First-principles data

MgMnF4 (space group C2/c) was studied in r2SCAN+rVV10, where its computed band gap equals 3.30 eV.
A (001) film of WMoIrAg (thickness t ≈ 10 Å (ordered-cell indices), Nb substitution at the outermost Mo sites) was studied in TM, where its density of states within about 0.2 eV of the Fermi level equals 0.725 states/eV per atom.
Within PET-OMat-S (machine-learned potential), Ir₅RhCo₁₀ (space group C222) is found to have a shear modulus (Hill average) of 122.2 GPa, a Young's modulus (Hill average) of 287.1 GPa, a highest zone-centre vibration of the computed cell of 243.7 cm⁻¹, an energy of mixing from Rh3Co5 and Ir3Co5 in the I-4m2 structure of 0.530 meV/atom, a Poisson's ratio (Hill average) of 0.174 and a longitudinal speed of sound in a polycrystal of 4.685 km/s.
Within DFT-LDA, Ni incorporated on the Rh sublattice (Ni_Rh) in L10 VRh (1/16 substitution) (remark: doubtful: it includes the strain energy of another functional's geometry) is found to have a substitution energy of 0.33 eV.
A (010) slab of ScAu₅ (space group C2/m) (film 4.1 angstroms in thickness) was studied in HSE06 hybrid DFT, where its work function equals 4.64 eV.
Within r2SCAN meta-GGA, Cu incorporated on the Mg sublattice (Cu_Mg) (next to 2 S and 2 Te) in Mg₃Zn₃S₂Te₄ (space group P1) (1/9 substitution) is found to have a net spin moment of the cell of 1 μB and a largest spin moment on one atom of 0.233 μB.
Ni incorporated on the Au sublattice (Ni_Au) in LaAu₂ZnGa (space group I4̄m2) (1/10 substitution) was studied in r2SCAN meta-GGA, where its lattice constant a equals 4.350 Å, its lattice constant c equals 10.90 Å, its mean distance from the doped site to its 5 nearest neighbours equals 2.414 Å and its change in volume per atom equals -1.819 %.
Pb substituting for Ti (site 2 of 3) in HfTi3C3N (space group R3m) (8.33% Pb) was studied in DFT (PBEsol), where its density of states within about 0.4 eV of the Fermi level equals 0.242 states/eV per atom.
Within DFT (PBEsol), a (110) film of MoRu₃Si₂ (thickness t ≈ 8 Å (ordered-cell indices), Ni substitution at the outermost Ru sites) is found to have a mean distance to the nearest neighbour of 2.372 Å, a height between the outermost atoms of 6.250 Å and a distance from a replaced site to the nearest atom of the rest of the film of 2.215 Å.
Within TM, a (100) slab of Cs₂SnCl₂At₂ (space group I4/mmm) (film 13.9 angstroms in thickness) (remark: doubtful: it includes the strain energy of another functional's geometry) is found to have a surface energy of 0.18 J/m².
Within r2SCAN meta-GGA, a (001) slab of SrCaInN (space group Cmcm) (film 14.8 angstroms in thickness) is found to have a computed band gap of 0.00 eV.
Within r2SCAN meta-GGA, Ta4V3 (space group C2/m) is found to have a density of states within about 0.4 eV of the Fermi level of 1.434 states/eV per atom.
A (010) slab of NaSnF₂Br (space group P2₁/m) (film 6.1 angstroms in thickness) was studied in MVS, where its electron affinity equals 1.58 eV.
Within PET-OMAD-S (machine-learned potential), MgYPd4Sn2 (space group R-3m) is found to have a volume of 17.7 Å³ per atom.
Within DFT (PBEsol), Sn substituting for Mg in Mg2GdAg (space group I4/mmm) (1 in 16) (remark: doubtful) is found to have a density of states within about 0.4 eV of the Fermi level of 1.153 states/eV per atom.
Within SG4, the (100) surface of CaSc2Zn9 (space group C2/m) (12.8 Å film) (remark: doubtful: it includes the strain energy of another functional's geometry) is found to have a surface energy of 1.36 J/m².
Sb substituting for Si (site 2 of 3) in Fe11Si5 (space group Pm-3m) (1 in 10) was studied in HSE06 hybrid DFT (remark: doubtful: the average over energy may be far from the value at the Fermi level itself, and can even change the other way), where its spin polarisation near the Fermi level equals -40.12 %.
Within DFT (PBEsol), a (100) film of ordered Mn₂Ga₀.₅Al₀.₅ (thickness ≈ 8 Å, indexed as {110} in the underlying tetragonal cell, In substituted for the outermost Al) (remark: doubtful) is found to have a net magnetic moment of 0.04 μB per atom.
Within HSEsol+SOC, a (110) slab of ordered Ta₀.₅Nb₀.₅W (space group P4/mmm) (film 6.8 angstroms in thickness) is found to have a computed band gap of 0.00 eV.
A (100) film of RuRh4Pt4 (about 8 Å thick (on the ordered crystal's own axes), with Pd for the outermost Pt) was studied in HISS, where its density of states within about 0.2 eV of the Fermi level equals 0.624 states/eV per atom.
Within HISS, a (001) slab of FeCo₂ (space group C2/m) (film 4.0 angstroms in thickness) (remark: doubtful) is found to have a work function of 4.24 eV.
A neutral P monovacancy (V_P) in Al₅N₄P (space group I4̄m2) (supercell size: 50 atoms, reference: pure elements) was studied in DFT-LDA (remark: doubtful: it includes the strain energy of another functional's geometry), where its formation energy equals -0.33 eV.
A (100) slab of MgNiSn₂ (space group Cmmm) (film 9.2 angstroms in thickness) was studied in GAM, where its work function equals 3.94 eV.
Within r2SCAN+rVV10, ordered AgTe₀.₅S₀.₅ (space group Cmc2₁) is found to have a density of states within about 0.2 eV of the Fermi level of 0.106 states/eV per atom.